formula & space group & case & method & average lattice thermal conductivity at room temperature for a grain size of 20 nm (BTE, machine-learning potential) [W m⁻¹ K⁻¹] \\
\hline
AlMoO$_3$ & R3m, rhombohedral & temperature: 300, grain: 20 & Boltzmann equation in PET-OMat, on a structure that the potential relaxed and DFT didn't & 13.13 \\
ZnAlON & Pmc2$_1$, orthorhombic & temperature: 300, grain: 20 & Boltzmann equation in PET-MAD, on a structure that the potential relaxed and DFT didn't & 6.67 \\